Simulation summary

gaseous AsOI2 (name: diiodooxoarsenic) was studied in B2GP-PLYP-D3(BJ)//ωB97X-D3(BJ) (remark: not checked against measurements), where its VIE equals 8.95 eV, its adiabatic ionization energy (rearranged cation) equals 8.02 eV and its electron affinity (adiabatic) equals 4.17 eV.